crystal; space group; system; method; remark; result
Cl on S's site beside a vacancy of S in the same plane in free-standing monolayer 2H-WS2; -; -; dielectric-dependent range-separated hybrid r²SCAN; such values missed their lab check; "transition level ε(+/0) measured from the VBM 1.25 eV; transition level ε(+/0) measured down from the CBM 1.67 eV; (+1/0) charge transition level relative to the vacuum level -5.18 eV; transition level ε(0/−) measured from the VBM 2.34 eV; transition level ε(0/−) measured down from the CBM 0.59 eV; (0/-1) charge transition level relative to the vacuum level -4.09 eV"
BN; F-43m; Na on B's site; HSE06; the host's gap may be too narrow; "transition level ε(−/2−) measured from the VBM 2.29 eV; transition level ε(−/2−) measured down from the CBM 3.50 eV"
O on an outer site of N in free-standing monolayer WSi2N4; -; -; dielectric-dependent range-separated hybrid r²SCAN; "one charge is never the lowest in HSE06 (negative U); such values missed their lab check"; "transition level ε(+/0) measured from the VBM 2.39 eV; transition level ε(+/0) measured down from the CBM 0.87 eV; (+1/0) charge transition level relative to the vacuum level -3.41 eV; transition level ε(0/−) measured from the VBM 2.27 eV; transition level ε(0/−) measured down from the CBM 0.99 eV; (0/-1) charge transition level relative to the vacuum level -3.52 eV"
C_Se defect in a free-standing GaSe monolayer; -; -; r²SCAN+rVV10+SOC; such values missed their lab check; "transition level ε(0/−) measured from the VBM 1.17 eV; transition level ε(0/−) measured down from the CBM 1.40 eV; (0/-1) charge transition level relative to the vacuum level -4.89 eV; transition level ε(−/2−) measured from the VBM 3.02 eV; transition level ε(−/2−) measured down from the CBM -0.46 eV; (-1/-2) charge transition level relative to the vacuum level -3.03 eV"
monoclinic HfO₂; -; Hfᵢ, net spin 0 μB at charge +4 and 1 μB at charge +3; HSE06; an unsure charge correction; "transition level ε(4+/3+) measured from the VBM 3.26 eV; transition level ε(4+/3+) measured down from the CBM 2.46 eV"
selenium vacancy in free-standing single-layer 1T-PtSe₂; -; -; r²SCAN+rVV10+SOC; such values missed their lab check; "transition level ε(+/0) measured from the VBM -0.10 eV; transition level ε(+/0) measured down from the CBM 1.50 eV; (+1/0) charge transition level relative to the vacuum level -5.86 eV; transition level ε(0/−) measured from the VBM 1.29 eV; transition level ε(0/−) measured down from the CBM 0.11 eV; (0/-1) charge transition level relative to the vacuum level -4.46 eV"
diamond (C); -; Be_C, in its lowest form at each charge; HSE06; -; "transition level ε(−/2−) measured from the VBM 2.26 eV; pressure coefficient of the energy separation from the VBM up to the (-1/-2) level 0 meV/GPa; d(E_C − E_T)/dp, -1/-2 level 6 meV/GPa"
an adatom of F on free-standing monolayer 1T-ZrS2; -; -; HSE06; "depends on the cell's size; the defect holds the carrier little better than the perfect sheet does; the same atoms are lower as another defect; such values missed their lab check"; "transition level ε(2+/+) measured from the VBM -0.45 eV; transition level ε(2+/+) measured down from the CBM 2.50 eV; (+2/+1) charge transition level relative to the vacuum level -7.56 eV"
C_In defect in a free-standing InSe monolayer; -; -; rev-vdW-DF2; such values missed their lab check; "transition level ε(+/0) measured from the VBM 1.02 eV; transition level ε(+/0) measured down from the CBM 0.44 eV; (+1/0) charge transition level relative to the vacuum level -5.14 eV; transition level ε(0/−) measured from the VBM 1.46 eV; transition level ε(0/−) measured down from the CBM 0.01 eV; (0/-1) charge transition level relative to the vacuum level -4.70 eV"
alpha-quartz SiO₂; -; Cuᵢ, net spin 1 μB at charge +2 and 0 μB at charge +1, in a metastable form at charge +1; DD-r²SCAN; -; "transition level ε(2+/+) measured from the VBM 3.46 eV; transition level ε(2+/+) measured down from the CBM 7.12 eV"
diamond cubic Si; -; (Pd_Si + Hᵢ) complex, net spin 1 μB at charge 0 and 0 μB at charge -1; HSE06; the spin is unsure; "transition level ε(0/−) measured from the VBM 0.81 eV; transition level ε(0/−) measured down from the CBM 0.33 eV"
Si2ON2; Cmc21; Sb on Si's site; G0W0@r²SCAN + r²SCAN relaxation energies; "a charge may not be stable; an unsure finite-size correction; the carriers may be the host's own; the host's gap may be too narrow; not converged with the cell's size; not checked against measurements"; transition level ε(3−/4−) measured from the VBM 7.08 eV